Calculated properties

Q: What does r2SCAN+D3(BJ) give for a tellurium atom occupying a selenium lattice site (Te_Se) (site 5 of 5) in HfPt₂SSe₅ [P3m1] (1 in 20)?
A: The cell length a is 3.704 Å, the c is 16.91 Å, the doped-site bond distance d_avg, averaged over the 3 nearest neighbours is 2.858 Å and the ΔV/V (per-atom volumes) is 0.781 %.